Simulation summary

## Co$_{2}$CsP$_{2}$ (I4/mmm)
r²SCAN results
remark: the magnetic order is undecided
largest atomic magnetic moment: 0.30 μ_B
magnetic polarization J: 0.00 T
absolute DOS spin polarization at E$_{F}$: 0.0 %
E(lowest non-FM order) − E(FM): -0.8 meV per magnetic atom

## KLi2Br3 (Cmc21)
r²SCAN results
average volume per atom: 30.5 Å3/atom

## MgRuGe (P4/nmm)
r²SCAN, for the best-conducting or the mean polarisation results
remark: above a zero of ε1 at 0.65 eV that is too damped to count
lowest plasmon energy for the most conductive or the average polarisation: 18.53 eV

## AgLuS$_{2}$ (Pnma)
HSE06 results
calculated VBM–CBM gap: 3.06 eV

## WSnO$_{3}$F$_{2}$ (P1)
r²SCAN with independent particles and HSE06's gap, at 589 nm results
double refraction at 589 nm (if that is longer than the direct-gap wavelength): 0.111
n at 589 nm (for ħω < direct E$_{g}$): 2.12

## LuNa$_{2}$O$_{2}$ (R-3m)
r²SCAN+rVV10 results
net spin moment: 0.00 Bohr magnetons per atom

## ZnBa$_{2}$Sb$_{2}$ (Ibam)
r²SCAN results
optical dielectric constant: 10.15

## SrLuScO4 (Cmc21)
r²SCAN results
net spin moment: 0.00 Bohr magnetons per atom